Computed values

Compound  Space group  System  Functional  Remark  Result
rock-salt ZrN  Fm-3m  Ge migration by the vacancy mechanism, path: the lowest for long-range travel, on Zr's site, paired with a vacancy of Zr  RPBE  a rival form or path lies close; not checked against measurements  pressure derivative of the migration barrier, dE_m/dP 7.6 Å³; dE_m/dε for in-plane biaxial strain, (001) plane (ε > 0 in tension, min. over orientations) -209 meV/%; dE_m/dε for in-plane biaxial strain, (001) plane (ε > 0 in tension, max. over orientations) -160 meV/%; (∂E_m/∂ε)_min over orientations, uniaxial stress along [100], tension positive -86 meV/%; highest change in migration barrier per unit tensile strain over all orientations, uniaxial stress along [100] -46 meV/%
La,H-codoped polar orthorhombic HfO₂ (Pca2₁) with La on 6.25% of cation sites and H on 3.12% of anion sites  -  fully relaxed (zero stress), one Hf₃₀La₂O₆₂H₂ SQS realization, single ferroelectric domain, Voigt axes 1 ∥ long lattice vector and 3 ∥ P counted from fluorite  r2SCAN+rVV10  not checked against measurements  elastic constant C44 95 GPa; elastic constant C55 90 GPa; elastic constant C66 126 GPa